BiAlO3(100) surface (#62), 5.4-Å-thick slab by BEEF-vdW → calculated band gap E_g 2.89 eV
HfAg, (001) slab, ≈13-Å-thick layer by LDA → work function 4.34 eV